First-principles data

With transition-state theory on optB88-vdW//r2SCAN+rVV10 (no better than guessing on published processes), we obtain for the initial uptake of tricarbonyl(trimethylenemethane)ruthenium after the inhibitor acetylacetone (enol) (100 Pa; a full layer wherever it stays) on bare Ru(0001) versus methylated amorphous SiO2 (a model of SiOCH), with 2.8 Si-CH3 and 1.4 OH per nm² (precursor at 10 Pa) (remark: r2SCAN+rVV10 missed its lab check on sticking probabilities; first steps on ideal surfaces, not a film's selectivity; one patch of a glass that a learned potential made; the slab may have a lower form; this approach missed its lab check on selectivity; uptake on Ru(0001) is rough; uptake on SiOCH may be too low) a log10 of the relative uptake rate on Ru(0001) versus SiOCH at 150 °C of -1.0.